| formula | system | method | remark | result |
|---|---|---|---|---|
| bare tungsten(110) | reaction Ta(NMe2)5 → Ta(NMe2)4* + NMe2* (Ta(NMe2)5 = pentakis(dimethylamido)tantalum) at a full inhibitor layer of acetylacetone (enol) (bound by Hacac → C5H7O2* + ½ H2; 2.7 per nm²), 1.48 nm² slab cell, gas phase at 10 Pa | transition-state theory on r2SCAN+rVV10 | not checked against measurements; from a constrained structure, not a true saddle; with estimated vibrations | Arrhenius E_a of the reaction from the adsorbed state at 250 °C 4.93 eV; log10 of the prefactor of the reaction from the adsorbed state in s⁻¹ at 250 °C 9.6; log10(k/s⁻¹) from the adsorbed state at 250 °C -37.9; log10 of the reaction probability per surface collision at 250 °C -50.7 |
| bare Ru(0001) | reaction Ru(EtCp)(NC4H4) → C11H12NRu* + H* (by C-H scission; Ru(EtCp)(NC4H4) = (ethylcyclopentadienyl)(pyrrolyl)ruthenium) at a full inhibitor layer of acetylacetone (enol) (bound by Hacac → C5H7O2* + ½ H2; 2.5 per nm²), 1.57 nm² cell, gas at 10 Pa | transition-state theory on optB88-vdW//r2SCAN+rVV10 | not checked against measurements; a spectator ligand has slipped on or left its metal; an unconfirmed saddle; other bonds change too; the inhibitors move aside, over an unknown barrier; the top may be a constrained point on the way into the layer; with estimated vibrations | Arrhenius E_a of the reaction from the adsorbed state at 250 °C 1.93 eV; log10(k/s⁻¹) from the adsorbed state at 250 °C -6.0; log10 of the backward rate constant (s⁻¹) at 250 °C 8.5; log10 of the reaction probability per surface collision at 250 °C -14.2 |